Simulation summary

Within HSE06 hybrid DFT, rhombohedral K2H6GeO6 in R-3, No. 148 is found to have a computed E_gap of 6.3 eV.
Within r2SCAN meta-GGA, HfTiAg4Al2 in P-6m2 is found to have a DOS within ~0.2 eV of E_F of 0.471 states/eV per atom.
Within DFT-LDA, rhombohedral KBrCl2 in R-3m, No. 166 is found to have an E_f of -1.2 eV per atom.
monoclinic Rb2Ag2ThS4 in C2/m, No. 12 (lattice fixed to that of K2Ag2ThS4) was studied in GGA-PBEsol (remark: without LO-TO splitting), where its highest-frequency Γ mode without LO–TO splitting equals 293 1/cm.
Within HSE06 hybrid DFT, cubic Hf2Ru6B in Fm-3m, No. 225 is found to have a computed E_gap of 0.0 eV.
Within DFT-LDA, cubic Pt3Al in Pm-3m, No. 221 ((110) in-plane biaxial strain of -0.8%) is found to have a computed E_gap of 0.0 eV.
Within GGA-PBEsol, orthorhombic Ru2PtCuAl4 in C222, No. 21 is found to have an E_f of -0.6 eV per atom.
trigonal Mo3STe5 in P3m1, No. 156 was studied in rVV10, where its volume equals 25 Å3/atom.
Within GGA-PBEsol, triclinic Cs2Li3AgCl4I2 in P1, No. 1 is found to have a volume of 31 Å3/atom.
Within r²SCAN+D3(BJ), cubic Rb2LiMoF6 in Fm-3m, No. 225 is found to have a volume of 14 Å3/atom.
cubic iron disilicide in Fm-3m, No. 225 was studied in GGA-PBEsol, where its DOS within ~0.2 eV of E_F equals 0.863 states/eV per atom and its average v_F equals 4.116 10⁵ m/s.
cubic BaSrCaWO6 in F-43m, No. 216 (lattice fixed to that of BaSrCaSeO6) was studied in MVS, where its computed E_g^dir equals 3.764 eV.
tetragonal FeCuN in P4/nmm, No. 129 was studied in r²SCAN+SOC, where its DOS within ~0.2 eV of E_F equals 0.456 states/eV per atom, its largest local spin magnetic moment μ_spin equals 3.259 μB and its maximum magnitude of the site-projected orbital moment equals 0.024 μB.
Within r²SCAN+D3(BJ), trigonal ReMoS3Te in P3m1, No. 156 (under an applied pressure of 3 GPa) is found to have a volume of 18 Å3/atom.
monoclinic ordered Sn0.125Si0.875 in Cm, No. 8 was studied in GFN1-xTB (tight binding), where its volume equals 23 Å3/atom.
Li2MoOF5 in Cm was studied in GGA-PBEsol, where its bulk modulus B equals 57 GPa.